r2SCAN gives the Hf₂TiO₆ (001) surface (P4₂/mnm) (4.7 Å thick film) a calculated direct gap Eg,dir of 2.627 eV.